Within r2SCAN, an O atom (bonded to 2 In and 2 Ga; 2.74 Å from the defect) at interstitial H (charge +1; as a hydroxyl; nearest metals In at 2.6 Å, In at 2.6 Å, Zn at 2.8 Å, Ga at 3.0 Å and Ga at 3.0 Å) in low-density a-InGaZnO4 (ρ = 5.53 g/cm³) (remark: not checked against measurements; a learned potential made the glass; without the cell's charged background, about 0.2 eV higher per unit of positive charge; with the core hole its sign may differ) is found to have an initial-state O 1s binding-energy shift (relative to its element's mean in the defect-free film) of 0.03 eV and an initial-state O 1s binding-energy shift (relative to the same atom without the defect) of 0.06 eV.